Task: estimate the DFT-HSE06 result for W on the Ga site (WGa) in monoclinic gallia (Ga site with O coordination number 6 and average bond distance 2.00 Å, supercell moment 2 μB for charge +1, 3 μB for charge 0) (remark: the carrier changes its orbital on the way; the host also self-traps holes; from an extrapolated curve; such barriers missed their lab check, and real ones can be far lower).
Answer: classical capture barrier from the configuration-coordinate curves (hole capture at charge 0) 2.22 eV